DFT results

K2CdN12 in C2/m; DD-r²SCANH with spin-orbit coupling; theoretical VBM–CBM gap 6.1 eV
MoFeO5 in Cm; r²SCAN; net magnetization 0.0 μB per atom
CoLi2O3 in C2/m; r²SCAN+U; volume 9 Å3/atom
ordered Ba0.5Sr0.5HgO2 in R-3m; G0W0 from r²SCAN, before the exciton; theoretical G0W0 band gap without excitonic effects 4.63 eV
CdSO4 in Cmcm; r²SCAN+rVV10; mass density 4.49 g/cc; energy above the convex hull of competing phases 9 meV per atom; cohesive energy 4.21 eV atom⁻¹; vs experiment: CdSO4 (Pmn21): density = 4.691 g/cm³ (293 K)
Zr2V3Mn in R-3m; r²SCAN; net magnetization 0.3 μB per atom
orthorhombic MgLiN; PBE; bulk modulus B0 95 GPa
V2GaO4 in I41/amd; r²SCAN+U; volume 10 Å3/atom
TiUNa2O6 in R-3; r²SCAN; volume 12 Å3/atom
TaHfZn3N5 in P21; HSE06; theoretical lowest direct bandgap 4.14 eV
GdAu4Sn in F-43m; r²SCAN; net magnetization 0.0 μB per atom
MgNaCl3 in R-3; DD-r²SCANH; energy by which the lowest direct gap exceeds the band gap with the DD-r2SCANH functional 0.00 eV